Computed values

Within PET-OMat-S (machine-learned potential), TiMoCu (P4/nmm) (remark: without LO-TO splitting) is found to have a maximum zone-center phonon frequency (no LO-TO splitting) of 283 cm⁻¹.